According to RPBE ΔSCF on r²SCAN+rVV10 geometries, a surface Rh atom (bonded to 9 Rh, and to S of the adsorbate; 0.1 Å above the adsorbate-free surface's top heavy atom; one of 2 alike) beside intact adsorbed H2S on bare Rh(111) surface (adsorbate coverage of 1.01 per nm²) (remark: at best metastable, as a reacted form is lower) has a Rh 3d5/2 BE (vs. E<sub>F</sub>, one-point calibration to experiment) of 307.05 eV and a ΔE<sub>B</sub>(Rh 3d5/2) relative to the substrate line of -0.17 eV.